Computed values

CaMg3Se4 (Pm-3m); PBE0 (remark: doubtful: it includes the strain energy of another functional's geometry); energy of mixing from MgSe and CaSe in the Fm-3m structure: 57.87 meV/atom